Computed values

CsNaHgTe2 in I-4m2, (100) surface, 7.1 Å film
functional: HSE06
electron affinity (EA): 3.29 eV

triclinic AgBaF$_5$ in P$\bar{1}$, (001) surface plane, 7.6 Å film
functional: HISS
electron affinity (EA): 6.37 eV

SnGeS2Se2 in P21/m, sheet, 4 layers
functional: r2SCAN+rVV10
electron affinity (EA): 5.48 eV

tetragonal NbGaSr$_2$O$_6$ in I4/m, (100) surface plane, 5.5 Å film
functional: N12
electron affinity (EA): 1.45 eV

monoclinic SnPbSTe in P2$_1$/m, (010) surface plane, 6.5 Å film
functional: LAK
electron affinity (EA): 3.89 eV

SrMgSn in Pnma, (001) surface, 8.7 Å film
functional: r²SCAN
electron affinity (EA): 2.12 eV

hexagonal Na$_3$Sr$_3$Sb$_2$Bi in P$\bar{6}$2m, (10$\bar{1}$0) surface plane, 14.2 Å film
functional: r2SCAN+D4
electron affinity (EA): 2.11 eV

rhombohedral HgBeS$_2$ in R3m, (11$\bar{2}$0) surface plane, 9.3 Å film
functional: r2SCAN+D4
electron affinity (EA): 4.13 eV

monoclinic HgCu$_2$GeS$_3$Se in Cm, (010) surface plane, 11.7 Å film
functional: HSE06
electron affinity (EA): 4.62 eV

Ga3TeSeS, Al at the Ga position (next to 1 Ga, 1 S and 2 Te) in a sheet, with 16.7% aluminum
functional: r²SCAN
remark: doubtful
electron affinity (EA): 3.58 eV

rhombohedral ReCsF$_6$ in R$\bar{3}$, (11$\bar{2}$0) surface plane, 8.0 Å film
functional: HSE06
electron affinity (EA): 5.27 eV

orthorhombic Pb$_5$SSe$_2$Te$_2$ in Imm2, (100) surface plane, 8.8 Å film
functional: SG4
electron affinity (EA): 3.66 eV

monoclinic Be$_2$MgTe$_3$ in Cc, (010) surface plane, 12.6 Å film
functional: HISS
electron affinity (EA): 2.95 eV

orthorhombic Cu$_2$SiS$_3$ in Cmc2$_1$, (110) surface plane, 10.9 Å film
functional: r²SCAN
electron affinity (EA): 4.05 eV

rhombohedral Zn$_2$HgBeS$_4$ in R3m, (11$\bar{2}$0) surface plane, 3.8 Å film
functional: HSE06
electron affinity (EA): 3.32 eV

rhombohedral Ga$_3$InPAs$_3$ in R3m, (11$\bar{2}$0) surface plane, 10.1 Å film
functional: HSEsol+SOC
electron affinity (EA): 4.03 eV